Calculated properties

Formula  Symmetry  System  Theory  Result
Mg5CdO6  C2/m  -  HSE06  computed minimum direct band gap 5.01 eV; computed band-gap energy (incl. SOC) 4.55 eV
Rb2Mn3O4  C2/c, no. 15  -  r2SCAN+U  bulk modulus K 52 GPa
ZnInSbSe  R3m, no. 160  -  QSGW  Eg^dir (QSGW) 0.43 eV
NiB  Cmcm  temperature: 1600  PET-MAD, by classical dynamics  mean linear thermal expansion coefficient from 300 to 1600 K by molecular dynamics with a universal interatomic potential 16.3 ×10⁻⁶ K⁻¹